First-principles data

At the AM05 level, titanium monoboride (I41/amd) shows an average DOS within approximately ±0.2 eV of the Fermi level of 0.561 states/eV per atom.
At the DFT (r2SCAN) level, CoCuIrNi (P3m1) shows a magnetization M of 0.80 μ_B/atom.
According to DFT (PBEsol), AgScS2O8 (C2/m) has an E_form of -1.78 eV atom⁻¹.
At the DFT (r2SCAN) level, Pb3S2Te4Zn3 (P4mm) (in the Pb3Cd3S2Te4 lattice) shows a R at 589 nm of 52.25 %, a 589 nm refractive index of 4.885, an Im(ñ) at 589 nm of 2.507, a 193 nm refractive index of 1.237 and an Im(ñ) at 193 nm of 1.739.
At the DFT (r2SCAN) level, Fe4GeMn2Si (P4/mmm) (remark: doubtful: it relaxed to a cell whose proportions differ from the given one's by over 8%) shows a lowest zone-center optical phonon frequency (negative if imaginary) of 80.36 1/cm.
According to DFT (r2SCAN), CoPt7 (Fm-3m) (ferromagnetic (001) planes stacked antiferromagnetically) has an average DOS within approximately ±0.4 eV of the Fermi level of 1.107 states/eV per atom and a largest local magnetic moment (spin contribution) of 2.402 μB.
At the WC level, Ag7AuGa2Sb (Cm) (remark: doubtful: it includes the strain energy of another functional's geometry) shows an E_form of -0.01 eV atom⁻¹.
At the SCAN level, Hg3MgSTe3 (Amm2) shows an E_form of -0.34 eV atom⁻¹.